We ran r2SCAN+rVV10 on the band of the N-N stretch of NH2 bonded to N (one mode per cell) at the reacting site after the step O-MoCl4* + N2H4 → O-MoCl3(NHNH2)* + HCl (earlier: MoCl5 binds at O-H and loses Cl as HCl) on α-cristobalite SiO2(101) surface with 4.9 single silanol groups per nm² (supercell cross-section 1.6 nm²) (remark: the product may have lower forms) and found that its mean length of the stretching bonds is 1.332 Å and its Cartesian force constant between the bond's two atoms (along the bond) is 35.1 eV/Å².
We ran harmonic transition-state theory on RPBE//rev-vdW-DF2 on bond cleavage in SiH3Cl* forming SiH3* + Cl* on Si-terminated tetragonal MoSi2(112) after preadsorption of 8.1 Cl atoms nm⁻² (cell cross-section 1.24 nm^2) (remark: the surface itself rearranges; the layer has a lower arrangement that the search missed; may include a further rebuilding of the surface; the reactant is unbound in this method, so this means little) and found that its log10 of the forward rate constant in s⁻¹ (200 °C) is -22.5, its log10 of the forward rate constant in s⁻¹ (300 °C) is -16.6 and its log10 of the forward rate constant in s⁻¹ (400 °C) is -12.4.